Computed values

SrCaTi2O6 (100) surface in I-42m, film thickness 10.8 Å by MACE-MPA-0 (machine-learned potential) -> surface energy per unit area 0.8 J/m^2
rock salt zirconium mononitride (001) surface, film thickness 15.9 Å by r2SCAN+rVV10 (remark: doubtful: it includes the strain energy of another functional's geometry) -> surface energy per unit area 1.9 J/m^2
Ti2CO in R-3m, (11-20) surface, 4.5 Å film by LDA -> surface energy per unit area 3.3 J/m^2
GeSiO4 in P-421m, (001) surface, 16.7 Å film by PBE+D3 (remark: doubtful: it includes the strain energy of another functional's geometry) -> surface energy per unit area 2.6 J/m^2
SnGeO4 (100) surface in P-42_1m, film thickness 4.7 Å by PBE -> surface energy per unit area 0.6 J/m^2
MgV2O6 in C2/m, (010) surface, 3.5 Å film by PET-OMAD-S (machine-learned potential) -> surface energy per unit area 0.4 J/m^2
Al2NP in P3m1, (11-20) surface, 3.5 Å film by LDA -> surface energy per unit area 0.6 J/m^2
wurtzite cadmium sulphide (10-10) surface, film thickness 7.3 Å by PBE+D3(BJ) (remark: doubtful: it includes the strain energy of another functional's geometry) -> surface energy per unit area 0.5 J/m^2